* RhNb₅Ta₂ (space group I4/mmm, #139), neutral Rh-on-Nb antisite (next to 2 Nb, 2 Rh and 4 Ta), 32 atoms per supercell, pure elements as reference: DFT-PBEsol formation enthalpy -0.42 eV
* Sc₅GeSeS₄ (space group C2/m, #12): PET-OMAD-S (machine-learned potential) incompressibility 76 GPa
* La6In2C (space group Fm-3m), Cd substituting for In, 1 in 8: DFT-r2SCAN lattice parameter along the a axis 10.34 angstrom, ⟨dNN⟩ (dopant site, 12-fold coordination) 3.674 angstrom, change in average atomic volume -0.037 %
* Cu₃Ag₂Pt (space group R3m, #160): DFT-PBEsol incompressibility 164 GPa
* Co₄WTi₅ (space group P4/mmm, #123): HISS theoretical band gap 0.00 eV
* MgLaNi2P2 (space group P-3m1): PET-OMat-S (machine-learned potential) polycrystalline shear modulus in the Voigt-Reuss-Hill approximation 57.23 GPa, Hill-averaged Young's modulus 146.2 GPa, elastic stiffness constant C11 227.1 GPa, elastic stiffness constant C12 69.94 GPa, elastic stiffness constant C13 80.52 GPa, elastic stiffness constant C33 116.2 GPa
* WTa (space group P1̄, #2): DFT (LDA) near-Fermi-level density of states (DOS, window half-width ≈ 0.4 eV) 0.710 states/eV per atom
* (110) InAgAu surface (space group I4mm, #107), 10.1 Å thin film: DFT-PBEsol theoretical band gap 0.00 eV
* Rh₂CaBaGe₂ (space group P4mm, #99), neutral Rh-on-Ge antisite (site 1 of 2), supercell size: 24 atoms: DFT-PBEsol near-Fermi-level density of states (DOS, window half-width ≈ 0.4 eV) 0.527 states/eV per atom
* Co₅Rh₂Ru₃ (space group P3m1, #156), Ga-on-Co substitution (site 5 of 5), Ga doping level: 6.67%: DFT-PBEsol (remark: doubtful) lattice parameter along the a axis 2.617 angstrom, c-axis length 20.45 angstrom, ⟨dNN⟩ (dopant site, 12-fold coordination) 2.582 angstrom, change in average atomic volume 0.819 %
* TiNi (space group Pnma, #62): r²SCAN+rVV10 near-Fermi-level density of states (DOS, window half-width ≈ 0.2 eV) 0.748 states/eV per atom
* AlCo₂Si₂ (space group P3̄m1, #164), Ge-on-Al substitution, 1/9 substitution: MS-B86bl near-Fermi-level density of states (DOS, window half-width ≈ 0.4 eV) 0.308 states/eV per atom
* (101) NiCeSb₂ surface (space group P4/nmm, #129), 11.8 Å thin film: mTASK near-Fermi-level density of states (DOS, window half-width ≈ 0.2 eV) 1.168 states/eV per atom
* NbSe₂IBr (space group P1̄, #2), Cl-on-I substitution, 1/6 substitution: DFT (LDA) theoretical maximum gap around the Fermi energy 0.883 eV, theoretical electronic gap between occupied and empty levels 0.883 eV
* V₂Sr₃O₈ (space group R3̄m, #166), In-on-Sr substitution (10-fold site), 1/6 substitution: MS0 (remark: doubtful: it includes the strain energy of another functional's geometry) substitution energy E_sub 5.91 eV
* (112̄0) CuYSi surface (space group P6̄m2, #187), 8.1 Å thin film: DFT-HSE06 (remark: doubtful: it includes the strain energy of another functional's geometry) surface energy 1.57 J m-2
* CuFeGe₄ (space group Fmmm, #69), Cr-on-Fe substitution, 1/4 substitution: SevenNet-l3i5 (machine-learned potential) substitution energy E_sub 0.24 eV
* HfPd3, (0001) film, about 12 Å thick, with Ag for the outermost Pd: DFT-HSE06 theoretical band gap 0.00 eV
* Cu₃Co (space group C2/m, #12): DFT-PBEsol (remark: without LO-TO splitting) maximum zone-center phonon frequency (no LO-TO splitting) 282 cm^-1
* Al₂La₂SiGeO₁₀ (space group C2, #5): DFT-PBEsol (remark: doubtful: the cell and its end members may not have kept one structure) enthalpy of mixing ΔH_mix from the C2/c end members LaAlGeO₅ and LaAlSiO₅ 2.728 meV/atom
* InScYN₃ (space group P2/m, #10), O-on-N substitution (next to 3 In, 1 Sc and 2 Y), 1/12 substitution: DFT (LDA) (remark: doubtful: it includes the strain energy of another functional's geometry) substitution energy E_sub -2.59 eV
* HgYb (space group Pm3̄m, #221): DFT-HSE06 near-Fermi-level density of states (DOS, window half-width ≈ 0.4 eV) 0.468 states/eV per atom
* CrCo3 (space group P63/mmc), neutral Co-on-Cr antisite, 24-atom cell, Co-rich: MACE-MPA-0 (machine-learned potential) formation enthalpy 0.30 eV
* PbAt₂ (space group C2/m, #12), Br-on-At substitution, 1/24 substitution: DFT-HSE06 (remark: doubtful: it includes the strain energy of another functional's geometry) substitution energy E_sub -0.08 eV